The Sc_Mg–B_Mg pair in MgO (charge 0, atom: B with 2 O at 1.47 to 1.50 Å and 2 Mg at 2.51 to 2.53 Å, part of the defect) was studied in PBEsol ΔSCF on r²SCAN geometries (remark: such values missed their lab check, which had only other elements), where its B 1s core-level shift with respect to B_Mg in the +1 charge state equals -3.26 eV.
Rh in place of one Si atom in the top plane of the Si-terminated PtSi(011) surface (axes b < a < c, Rh relaxes off the site) was studied in r²SCAN+rVV10 on rescaled rev-vdW-DF2 geometries (remark: the same calculation in rev-vdW-DF2 missed its lab check on pure metals), where its substitution energy of Rh for Si relative to bulk Rh and bulk Si equals 1.31 eV and its seg. energy (ref. like site at depth 5.1 Å, negative favors this site) equals -0.36 eV.